formula; space group; system; functional; remark; result
Ga3AlN4; Pm, No. 6; -2.25% biaxial strain in the (001) plane, other dimensions held; GFN1-xTB (tight binding); -; "strain energy 10.10 meV/atom; mean in-plane normal stress in the tension-positive convention -5.916 GPa"
AuIn3; C2/m; -2.25% biaxial strain in the (001) plane, other dimensions held; PET-MAD-S 1.6 (machine-learned potential); doubtful: it relaxed to a cell whose proportions differ from the given one's by over 8%; "strain energy 5.958 meV/atom; mean in-plane normal stress in the tension-positive convention -1.832 GPa"
rock-salt LaAs; Fm-3m; -3% biaxial strain in the (001) plane; revPBE; -; "strain energy 30.70 meV/atom; mean in-plane normal stress in the tension-positive convention -5.898 GPa"
InGaS2; P-6m2, No. 187; -2.4% uniaxial strain along [0001]; PBE+D3(BJ); -; "strain energy 1.888 meV/atom; uniaxial stress (tension positive) -1.030 GPa"
WMoSTe3; P3m1, No. 156; +2.4% uniaxial strain along [1-100]; rVV10; -; "strain energy 5.269 meV/atom; uniaxial stress (tension positive) 2.853 GPa"
Ti2TaNbO8; Pm, No. 6; +0.8% biaxial strain in the (100) plane; DFT (PBEsol); -; "strain energy 1.013 meV/atom; mean in-plane normal stress in the tension-positive convention 1.986 GPa"
InGa3As2Sb2; Pm, No. 6; +3.38% shear strain between [001] and [010]; DFT (PBE); -; "strain energy 3.067 meV/atom; τ 1.015 GPa"
WMoS4; -; sheet, +4% biaxial strain in its plane; GFN1-xTB (tight binding); -; "strain energy 34.58 meV/atom; mean in-plane stress (σxx + σyy)/2 (negative in compression) 4.244 N/m"
NiAl; R-3m; -1.6% uniaxial strain along [1-100]; MEAM (force field); -; "strain energy 1.120 meV/atom; uniaxial stress (tension positive) -1.813 GPa"
wurtzite BN; -; +3.38% shear strain between [1-100] and [11-20]; non-SCC DFTB (tight binding); -; "strain energy 7.034 meV/atom; τ 10.45 GPa"
heazlewoodite (Ni3S2); -; -3% biaxial strain in the (0001) plane; MACE-MPA-0 (machine-learned potential); -; "strain energy 17.48 meV/atom; mean in-plane normal stress in the tension-positive convention -7.398 GPa"
Al4AsP3; P-43m, No. 215; +1.5% biaxial strain in the (111) plane; GFN1-xTB (tight binding); -; "strain energy 4.186 meV/atom; mean in-plane normal stress in the tension-positive convention 2.007 GPa"
VSnS4; P3m1, No. 156; -1.5% biaxial strain in the (0001) plane; MACE-MPA-0+D3(BJ) (machine-learned potential); -; "strain energy 4.561 meV/atom; mean in-plane normal stress in the tension-positive convention -2.581 GPa"
PdPtGeSi; Pm; -1.2% uniaxial strain along [001]; MACE-MPA-0 (machine-learned potential); -; "strain energy 1.062 meV/atom; uniaxial stress (tension positive) -1.812 GPa"
TiVO3; R3c, No. 161; -2.4% biaxial strain in the (11-20) plane, other dimensions held; DFT (PBE); doubtful; strain energy 6.538 meV/atom
WSeTe; P63mc; +0.75% biaxial strain in the (0001) plane; PET-OMat-S+D3(BJ) (machine-learned potential); -; "strain energy 1.467 meV/atom; mean in-plane normal stress in the tension-positive convention 1.406 GPa"
La2PbHfO6; R-3, No. 148; -1.5% biaxial strain in the (0001) plane; DFT (PBE); -; "strain energy 6.574 meV/atom; mean in-plane normal stress in the tension-positive convention -4.094 GPa"
AgCrHfS4; P2/m, No. 10; +1.6% uniaxial strain along [100]; PET-OMat-S (machine-learned potential); -; "strain energy 1.502 meV/atom; uniaxial stress (tension positive) 1.450 GPa"
In2Ga4As5Sb; P3m1; +1% uniaxial strain along [11-20]; PET-OMat-S (machine-learned potential); -; "strain energy 0.515 meV/atom; uniaxial stress (tension positive) 0.648 GPa"
Sr3ZrHf2O9; P4/mmm; -2.25% biaxial strain in the (110) plane, other dimensions held; MACE-MPA-0 (machine-learned potential); -; "strain energy 18.43 meV/atom; mean in-plane normal stress in the tension-positive convention -9.603 GPa"
InS; -; nanosheet, +2.4% biaxial strain in its plane; PET-OMat-S (machine-learned potential); -; "strain energy 8.528 meV/atom; mean in-plane stress (σxx + σyy)/2 (negative in compression) 1.625 N/m"
Sn7Ge3Si2; P3m1; -0.8% uniaxial strain along [1-100]; DFT (PBE); -; "strain energy 0.084 meV/atom; uniaxial stress (tension positive) -0.159 GPa"
GaAlP2; Pmc21; +1.2% uniaxial strain along [001]; SevenNet-l3i5 (machine-learned potential); -; "strain energy 1.377 meV/atom; uniaxial stress (tension positive) 1.769 GPa"
3C-SiC; F-43m, No. 216; -2% biaxial strain in the (111) plane; Tersoff (force field); -; "strain energy 15.96 meV/atom; mean in-plane normal stress in the tension-positive convention -12.79 GPa"